Computed values

Task: estimate the r²SCAN on r²SCAN+rVV10 geometries result for the reaction Si-O + HCl → Si-Cl + H-O of one molecule with one Si-O bond in amorphous Si40O70 (SiOₓ, x = 1.75) (single site selected for low ETS, d(Si–O) = 1.65 Å, θ(Si–O–Si) = 146°, attacked Si bonded to 3 O + 1 Si, leaving O to 2 Si) (remark: barely checked against measurements; the glass is a bond-switching model; probably about 0.2 eV too low, to judge by coupled cluster on molecules).
Answer: ETS (vs. free gas + empty glass) 1.10 eV and Ea (from the molecule's lowest state next to the bond) 1.32 eV

Task: estimate the PBE0-D3(BJ) on r²SCAN+rVV10 geometries result for the reaction Ge-Se + HF → Ge-F + H-Se of one molecule with one Ge-Se bond in amorphous phase of GeSe (avg. over 3 typical bond sites) (remark: barely checked against measurements; a learned potential made the glass; probably about 0.2 eV too low, to judge by coupled cluster on molecules; many such bonds gave no path; at some sites the attacked bond doesn't fully break).
Answer: ETS (vs. free gas + empty glass) 1.29 eV and Ea (from the molecule's lowest state next to the bond) 1.37 eV

Task: estimate the rev-vdW-DF2 on r²SCAN+rVV10 geometries result for the reaction Se-Se + HCl → Se-Cl + H-Se of one molecule with one Se-Se bond in amorphous phase of As2Se3 (chosen typical bond 2.33 Å, attacked Se 1×Se + 1×As, leaving Se 1×Se + 1×As at 108° to the bond) (remark: barely checked against measurements; a learned potential made the glass; probably about 0.2 eV too low, to judge by coupled cluster on molecules; the highest of 2 saddles; a higher saddle may lie on the way).
Answer: ETS (vs. free gas + empty glass) 0.74 eV and Ea (from the molecule's lowest state next to the bond) 1.06 eV

Task: estimate the r²SCAN on r²SCAN+rVV10 geometries result for the reaction P-O + HBr → P-Br + H-O of one molecule with one P-O bond in phosphosilicate glass with one P to eight Si (modelled as Si32P4O74) (at one 1.55 Å bond picked as typical, with the attacked P bonded to 4 O, and the leaving O to 1 P and 1 Si at an angle of 152° to the bond) (remark: barely checked against measurements; the glass is a bond-switching model; probably about 0.2 eV too low, to judge by coupled cluster on molecules).
Answer: ETS (vs. free gas + empty glass) 2.68 eV and Ea (from the molecule's lowest state next to the bond) 2.42 eV

Q: What does r²SCAN+rVV10 give for the reaction Zn-O + H2 → Zn-H + H-O of one molecule with one Zn-O bond in amorphous phase of ZnSnO3 (one representative scissile bond (1.99 Å), attacked Zn centre bound to 4 O, leaving-group O bound to 4 Zn at 90°, 109° and 113° to the scissile bond) (remark: barely checked against measurements; a learned potential made the glass; other bonds change too; probably about 0.2 eV too low, to judge by coupled cluster on molecules; the search is unsure in glasses with a metal; reducing the cations instead may be far more favourable; a higher saddle may lie on the way)?
A: The ETS (vs. free gas + empty glass) is 1.69 eV.

Task: estimate the r²SCAN on r²SCAN+rVV10 geometries result for the reaction Si-C + CH3OH → Si-OCH3 + H-C of one molecule with one Si-C bond in H-free a-SiO_xC_y with 9 at.% C (cell composition Si42C10O64) (at a representative 1.92 Å Si–C bond, with the attacked Si coordinated by 2 O and 2 C, and the leaving C by 4 Si at 100°, 110° and 113° to that bond) (remark: barely checked against measurements; the glass is a bond-switching model; probably about 0.2 eV too low, to judge by coupled cluster on molecules).
Answer: ETS (vs. free gas + empty glass) 3.58 eV and Ea (from the molecule's lowest state next to the bond) 3.88 eV

Task: estimate the PBE0-D3(BJ) on r²SCAN+rVV10 geometries result for the reaction Si-H + HCl → Si-Cl + H2 of one molecule with one Si-H bond in Si-rich hydrogenated amorphous silicon nitride (a-SiN:H, 13 at.% H, Si52N56H16 supercell) (for a single site chosen for its low-energy transition state, bond length 1.48 Å, the Si under attack bound to 1 H and 3 N and the departing H to 1 Si) (remark: barely checked against measurements; the glass is a bond-switching model; probably about 0.2 eV too low, to judge by coupled cluster on molecules).
Answer: ETS (vs. free gas + empty glass) 0.74 eV and Ea (from the molecule's lowest state next to the bond) 1.14 eV

Q: What does rev-vdW-DF2 on r²SCAN+rVV10 geometries give for the reaction Si-Si + H2S → Si-SH + H-Si of one molecule with one Si-Si bond in hydrogenated amorphous silicon (a-Si:H) containing 10% hydrogen (H12Si108 supercell) (typical homopolar bond of 2.29 Å, target Si with 1 H and 3 Si neighbours, departing Si with 4 Si neighbours making 103°, 113°, 123° with the bond) (remark: barely checked against measurements; a learned potential made the glass; some cells of the glass have a lower form; probably about 0.2 eV too low, to judge by coupled cluster on molecules; the attacked bond doesn't fully break)?
A: The ETS (vs. free gas + empty glass) is 1.54 eV.

Q: What does PBE0-D3(BJ) on r²SCAN+rVV10 geometries give for the reaction Nb-O + NH3 → Nb-NH2 + H-O of one molecule with one Nb-O bond in amorphous Nb2O5 (at one 2.05 Å bond picked as typical, with the attacked Nb bonded to 7 O, and the leaving O to 2 Nb at an angle of 110° to the bond) (remark: barely checked against measurements; a learned potential made the glass; other bonds change too; probably about 0.2 eV too low, to judge by coupled cluster on molecules; the search is unsure in glasses with a metal; the attacked bond doesn't fully break)?
A: The ETS (vs. free gas + empty glass) is 1.42 eV.

Q: What does RPBE//r²SCAN+rVV10 give for the etch step (*Ge)GeBr3 + Br(g) → *Ge• + GeBr4(g) (Br• breaking the last Ge-Ge back bond; once the site has reacted with 2 HBr) on Ge(111), with one H on each top Ge atom (1.25 nm² cell) (remark: r2SCAN+rVV10 missed its lab check on barriers; a barrierless path may exist; its electronic state is in doubt; semilocal DFT tends to lower or remove radicals' barriers; without the halogen atom's spin-orbit coupling)?
A: The transition-state energy vs. reactants at infinite separation is 0.28 eV.

Task: estimate the PBE0-D3(BJ) on r²SCAN+rVV10 geometries result for the reaction Si-C + H2 → Si-H + H-C of one molecule with one Si-C bond in hydrogenated amorphous silicon carbonitride (SiCN:H) with 21% H (modelled as Si46N32C26H28) (at one 1.96 Å bond picked as typical, with the attacked Si bonded to 3 N and 1 C, and the leaving C to 4 Si at angles of 111°, 122° and 127° to the bond) (remark: barely checked against measurements; the glass is a bond-switching model; other bonds change too; this glass's gap and easiest reactions may be those of defects; probably about 0.2 eV too low, to judge by coupled cluster on molecules).
Answer: ETS (vs. free gas + empty glass) 2.41 eV and Ea (from the molecule's lowest state next to the bond) 2.38 eV

Task: estimate the PBE0-D3(BJ) on r²SCAN+rVV10 geometries result for the reaction Si-O + H2 → Si-H + H-O of one molecule with one Si-O bond in amorphous phase of MgSiO3 (lowest of all such bonds tested) (remark: barely checked against measurements; a learned potential made the glass; probably about 0.2 eV too low, to judge by coupled cluster on molecules; the search is unsure in glasses with a metal).
Answer: ETS (vs. free gas + empty glass) 1.51 eV

Q: What does r²SCAN+rVV10 give for the reaction Si-CH3 + HBr → Si-Br + CH4 of one molecule with one Si-CH3 bond in organosilicate glass (SiCOH) with CH3/Si = 1/3 (Si30C10O55H30 model) (attack on Si bonded to 3 O and 1 C, cleaving one typical 1.83 Å bond to C that carries 3 H and 1 Si, at 110°, 110° and 112° to that bond) (remark: barely checked against measurements; the glass is a bond-switching model; probably about 0.2 eV too low, to judge by coupled cluster on molecules)?
A: The ETS (vs. free gas + empty glass) is 1.65 eV and the Ea (from the molecule's lowest state next to the bond) is 1.59 eV.

Task: estimate the r²SCAN+rVV10 result for the reaction O-H* + WCl5 → O-WCl4* + HCl (first ligand exchange) on hydroxylated m-HfO2(-111), OH_t = 2.3 nm⁻² and OH_br = 2.3 nm⁻² (t = terminal, br = bridging) (lateral cell area of 1.31 nm²) (remark: this method missed its lab check on barriers; a higher saddle may lie on the way).
Answer: saddle-point energy relative to the separated reactants -1.84 eV and reverse reaction barrier relative to the adsorbed product state 1.21 eV

Task: estimate the r²SCAN on r²SCAN+rVV10 geometries result for the reaction Si-C + CH3OH → Si-OCH3 + H-C of one molecule with one Si-C bond in non-crystalline SiOCN with 11 atom % H (represented by Si40O40N18C10H14) (at one 1.98 Å Si–C bond chosen for both a low-energy transition state and a low-energy product, with the attacked Si bonded to 2 O, 1 N and 1 C and the leaving C bonded to 2 H and 2 Si at 97°, 109° and 140° to the bond) (remark: barely checked against measurements; the glass is a bond-switching model; probably about 0.2 eV too low, to judge by coupled cluster on molecules).
Answer: ETS (vs. free gas + empty glass) 0.78 eV and Ea (from the molecule's lowest state next to the bond) 0.10 eV

Q: What does r²SCAN+rVV10 give for the etch step (*Si)2(*SiBr)SiBr + Cl(g) → (*Si)2SiBrCl + *SiBr• (Cl• breaking the Si-Si dimer bond) on silicon (100)-(2×1) with a single bromine on each dimer atom (A = 1.18 nm² per surface cell) (remark: this method missed its lab check on barriers; a barrierless path may exist; semilocal DFT tends to lower or remove radicals' barriers; without the halogen atom's spin-orbit coupling)?
A: The transition-state energy vs. reactants at infinite separation is -0.09 eV.

Q: What does r²SCAN+rVV10 give for the reaction Si-O + H2 → Si-H + H-O of one molecule with one Si-O bond in amorphous phase of Al2SiO5 (for one 1.57 Å Si–O bond chosen for a low-energy transition state, attacked Si bonded to 4 O, leaving O bonded to 1 Si and 1 Al with a bond angle of 147°) (remark: barely checked against measurements; a learned potential made the glass; other bonds change too; probably about 0.2 eV too low, to judge by coupled cluster on molecules; the search is unsure in glasses with a metal; the highest of 2 saddles; the attacked bond doesn't fully break)?
A: The ETS (vs. free gas + empty glass) is 1.42 eV and the Ea (from the molecule's lowest state next to the bond) is 1.34 eV.

Task: estimate the PBE0-D3(BJ) on r²SCAN+rVV10 geometries result for the reaction Ga-O + HF → Ga-F + H-O of one molecule with one Ga-O bond in amorphous phase of Ga2O3 (single reaction site picked for a low TS: breaking bond 1.84 Å, first shell of attacked Ga 4 O, first shell of leaving O 3 Ga, angles to the bond at leaving atom 94° and 118°) (remark: barely checked against measurements; a learned potential made the glass; probably about 0.2 eV too low, to judge by coupled cluster on molecules; the search is unsure in glasses with a metal; the attacked bond doesn't fully break).
Answer: ETS (vs. free gas + empty glass) -0.22 eV and Ea (from the molecule's lowest state next to the bond) 0.12 eV

Task: estimate the r²SCAN on r²SCAN+rVV10 geometries result for the reaction Si-O + HCl → Si-Cl + H-O of one molecule with one Si-O bond in borophosphosilicate glass with three B and two P to 14 Si (modelled as Si28B6P4O75) (at one 1.62 Å bond picked for a low transition state, with the attacked Si bonded to 4 O, and the leaving O to 2 Si at an angle of 137° to the bond) (remark: barely checked against measurements; the glass is a bond-switching model; probably about 0.2 eV too low, to judge by coupled cluster on molecules; a higher saddle may lie on the way).
Answer: ETS (vs. free gas + empty glass) 1.03 eV and Ea (from the molecule's lowest state next to the bond) 1.36 eV

Task: estimate the HSE06-D3(BJ)//r²SCAN+rVV10 result for the etch step (*N)3Si(NH2) + HCl(g) → (*N)2SiCl(NH2) + *NH (HCl breaking the Si-N back bond) on β-Si3N4(10-10) with 4.5 NH2 and 4.5 NH per nm² (1.32 nm² cell) (remark: r2SCAN+rVV10 missed its lab check on barriers; a higher saddle may lie on the way; the saddle covers only a later part of the step).
Answer: relative TS energy (separated reactants = 0) 0.75 eV

Task: estimate the rev-vdW-DF2 on r²SCAN+rVV10 geometries result for the reaction Ge-S + H2S → Ge-SH + H-S of one molecule with one Ge-S bond in amorphous phase of GeS2 (a single 2.42 Å bond, picked for its low product energy, between the attacked Ge (bound to 2 S) and the leaving S (bound to 2 Ge, bond angle 89°)) (remark: barely checked against measurements; a learned potential made the glass; probably about 0.2 eV too low, to judge by coupled cluster on molecules; leaves out any barrier to the bond's final parting).
Answer: ETS (vs. free gas + empty glass) 0.80 eV and Ea (from the molecule's lowest state next to the bond) 0.40 eV

Q: What does r²SCAN+rVV10 give for the reaction Si-O + NH3 → Si-NH2 + H-O of one molecule with one Si-O bond in amorphous phase of Y2Si2O7 (avg. over 3 typical bond sites) (remark: barely checked against measurements; a learned potential made the glass; probably about 0.2 eV too low, to judge by coupled cluster on molecules; the search is unsure in glasses with a metal; at some sites a higher saddle may lie on the way; at some sites it includes a lasting rearrangement of the glass; at some sites the H passes by way of another atom)?
A: The ETS (vs. free gas + empty glass) is 2.48 eV.

Task: estimate the HSE06-D3(BJ)//r²SCAN+rVV10 result for the reaction PH3(g) → PH2* + H* (dissociative adsorption; PH2 goes to the In atom and H to the As atom) at two bonded surface atoms (bare In and bare As) on clean (110)-oriented GaAs surface (lateral cell area of 1.35 nm²) (remark: r2SCAN+rVV10 missed its lab check on barriers).
Answer: saddle-point energy relative to the separated reactants 0.66 eV and reverse reaction barrier 1.26 eV

Task: estimate the ωB97M-V//r²SCAN+rVV10 result for the etch step (*O)SiF3 + HF(g) + H2O(g) → *OH + H2O(g) + SiF4(g) (HF breaking the last Si-O back bond, with H2O as the proton's relay; once the site has reacted with 1 HF) on hydroxylated α-quartz SiO2(0001) surface with a geminal silanol density of 9.7 OH/nm² (A = 1.44 nm² per surface cell) (remark: r2SCAN+rVV10 missed its lab check on barriers; a higher saddle may lie on the way).
Answer: transition-state energy vs. reactants at infinite separation -0.02 eV

Task: estimate the PBE0-D3(BJ) on r²SCAN+rVV10 geometries result for the reaction W-O + HCl → W-Cl + H-O of one molecule with one W-O bond in amorphous WO3 (mean over 3 typical bonds) (remark: barely checked against measurements; a learned potential made the glass; its cells are open ones, with large voids; probably about 0.2 eV too low, to judge by coupled cluster on molecules; the search is unsure in glasses with a metal; at some sites the attacked bond doesn't fully break).
Answer: ETS (vs. free gas + empty glass) 0.63 eV

Task: estimate the rev-vdW-DF2 on r²SCAN+rVV10 geometries result for the reaction Si-O + H2O → Si-OH + H-O of one molecule with one Si-O bond in amorphous phase of TiSi2O6 (lowest of all such bonds tested) (remark: barely checked against measurements; a learned potential made the glass; probably about 0.2 eV too low, to judge by coupled cluster on molecules; the search is unsure in glasses with a metal; the attacked bond doesn't fully break).
Answer: ETS (vs. free gas + empty glass) -0.13 eV

Q: What does PBE0-D3(BJ) on r²SCAN+rVV10 geometries give for the reaction Y-O + NH3 → Y-NH2 + H-O of one molecule with one Y-O bond in amorphous phase of Y2O3 (one representative scissile bond (2.16 Å), attacked Y centre bound to 6 O, leaving-group O bound to 4 Y at 87°, 100° and 105° to the scissile bond) (remark: barely checked against measurements; a learned potential made the glass; other bonds change too; probably about 0.2 eV too low, to judge by coupled cluster on molecules; the search is unsure in glasses with a metal; the attacked bond doesn't fully break; includes a lasting rearrangement of the glass)?
A: The ETS (vs. free gas + empty glass) is 1.68 eV.

Q: What does r²SCAN+rVV10 give for the reaction Si-O + H2 → Si-H + H-O of one molecule with one Si-O bond in B-doped silica glass with B/Si = 4/15 (simulated as Si30B8O72) (one representative site, d(Si–O) = 1.63 Å, ∠Si–O–Si = 124°, attacked Si bound to 4 O, leaving O to 2 Si) (remark: barely checked against measurements; the glass is a bond-switching model; probably about 0.2 eV too low, to judge by coupled cluster on molecules)?
A: The ETS (vs. free gas + empty glass) is 2.69 eV and the Ea (from the molecule's lowest state next to the bond) is 2.79 eV.

Q: What does r²SCAN on r²SCAN+rVV10 geometries give for the reaction Ca-O + H2 → Ca-H + H-O of one molecule with one Ca-O bond in amorphous phase of CaMgSi2O6 (one representative 2.33 Å Ca–O bond, attacked Ca bonded to 8 O, leaving O bonded to 1 Si, 1 Mg and 2 Ca at 84°, 91° and 140° to the bond) (remark: barely checked against measurements; a learned potential made the glass; other bonds change too; probably about 0.2 eV too low, to judge by coupled cluster on molecules; the search is unsure in glasses with a metal)?
A: The ETS (vs. free gas + empty glass) is 2.16 eV.

Task: estimate the rev-vdW-DF2 on r²SCAN+rVV10 geometries result for the reaction Si-CH3 + CH3OH → Si-OCH3 + CH4 of one molecule with one Si-CH3 bond in organosilicate glass (SiCOH) with one methyl group to each Si (modelled as Si22C22O33H66) (at one 1.84 Å bond picked as typical, with the attacked Si bonded to 3 O and 1 C, and the leaving C to 3 H and 1 Si at angles of 110°, 111° and 112° to the bond) (remark: barely checked against measurements; the glass is a bond-switching model; probably about 0.2 eV too low, to judge by coupled cluster on molecules).
Answer: ETS (vs. free gas + empty glass) 1.86 eV and Ea (from the molecule's lowest state next to the bond) 1.84 eV

Q: What does PBE0-D3(BJ) on r²SCAN+rVV10 geometries give for the reaction Se-Se + H2S → Se-SH + H-Se of one molecule with one Se-Se bond in amorphous phase of GeSe2 (at one 2.36 Å bond picked as typical, with the attacked Se bonded to 1 Se and 1 Ge, and the leaving Se to 1 Ge and 1 Se at an angle of 98° to the bond) (remark: barely checked against measurements; a learned potential made the glass; other bonds change too; probably about 0.2 eV too low, to judge by coupled cluster on molecules; the highest of 2 saddles)?
A: The ETS (vs. free gas + empty glass) is 1.68 eV and the Ea (from the molecule's lowest state next to the bond) is 2.02 eV.

Task: estimate the PBE0-D3(BJ) on r²SCAN+rVV10 geometries result for the reaction Si-O + H2S → Si-SH + H-O of one molecule with one Si-O bond in organosilicate glass (SiCOH) with CH2 as a quarter of its bridges (modelled as Si32C16O48H32) (mean over 3 typical bonds) (remark: barely checked against measurements; the glass is a bond-switching model; probably about 0.2 eV too low, to judge by coupled cluster on molecules; at some sites the attacked bond doesn't fully break).
Answer: ETS (vs. free gas + empty glass) 2.19 eV and Ea (from the molecule's lowest state next to the bond) 2.46 eV